(1-ethyl-1,4-cyclohexadiene)(ethylbenzene)ruthenium adsorbed on a full inhibitor layer of acetylacetone (enol) (bound by Hacac → C5H7O2* + ½ H2; 2.7 per nm²), less one molecule per cell, on bare Cu(111) (1.48 nm² cell) was studied in r2SCAN+rVV10 (remark: the inhibitors move aside, over an unknown barrier), where its nearest-neighbour distance from the molecule's C to surface Cu equals 2.71 Å, its precursor Ru height relative to the top of the undisturbed layer (highest heavy atom) equals 1.0 Å and its sum of the Bader net atomic charges over the adsorbed molecule equals -0.01 e.

Within transition-state theory on r2SCAN+rVV10, the reaction [C4H9S]* + ZrCl4 → Cl* + [C4H9S]ZrCl3* at a full inhibitor layer of butanethiol (bound by BuSH → C4H9S* + ½ H2; 6.1 per nm²), less one molecule per cell, on bare tungsten(110) (1.48 nm² slab cell, gas phase at 10 Pa) (remark: not checked against measurements; from a constrained structure, not a true saddle; the reference layer relaxed to a lower form; the top may be a constrained point on the way into the layer; with estimated vibrations) is found to have a common logarithm of the net per-site reaction rate in s⁻¹ at 150 °C, competition from other reactions ignored of -6.3, a common logarithm of the net per-site reaction rate in s⁻¹ at 250 °C, competition from other reactions ignored of -5.2 and a common logarithm of the net per-site reaction rate in s⁻¹ at 350 °C, competition from other reactions ignored of -4.4.

Within rev-vdW-DF2//r2SCAN+rVV10, bis(ethylcyclopentadienyl)ruthenium adsorbed on a full inhibitor layer of imidazole (bound by imidazole → C3H3N2* + ½ H2; 4.4 per nm²) on bare ruthenium(0001) (1.57 nm² surface unit cell) (remark: not checked against measurements) is found to have an E_ads of the molecule (negative = bound) of -0.58 eV.

Within r2SCAN+rVV10, the reaction N-H* + Ru(tmm)(CO)3 → N-Ru(CO)3(tmm·H)* (Ru(tmm)(CO)3 = tricarbonyl(trimethylenemethane)ruthenium) on (0001) face of beta-Si3N4 carrying 6.0 silicon-hydrogen bonds and 6.0 NH groups per square nanometre (1.50 nm² surface unit cell) (remark: not checked against measurements) is found to have a reaction energy from the separated reactants to the adsorbed products, with the surface annealed of 0.23 eV.